First-principles data

crystal, space group, theory, modulus of rigidity [GPa], Young's modulus of elasticity [GPa]
LiTi₅C₄O₂, No. 164, DFT (r2SCAN), 143, 347